Simulation summary

| Formula | Symmetry | Method | Net magnetic moment [μB/atom] |
|---|---|---|---|
| BaRhFeO4 | Pmmn | PBE+U | 0.0 |